Computed values

Q: What does r2SCAN+rVV10 give for adsorbed H2O on β-Si3N4(0001) with surface densities of 6.0 nm⁻² OH and 6.0 nm⁻² NH (coverage 0.67 per nm², intact) (remark: the surface is metastable, as it has a lower form)?
A: The O-H(surf)···O hydrogen bond length (shortest, H···O) is 1.76 Å and the largest Δd(O-H) on adsorption is 0.020 Å.

Q: What does r2SCAN+rVV10 give for Cr(acac)3 adsorbed on hydroxylated α-Al2O3(0001), with 15.3 bridging OH per nm² (coverage 0.73 per nm², intact)?
A: The O-H(surf)···O hydrogen bond length (shortest, H···O) is 1.99 Å, the largest Δd(Cr-O) on adsorption is 0.019 Å and the largest Δd(C-O) on adsorption is 0.016 Å.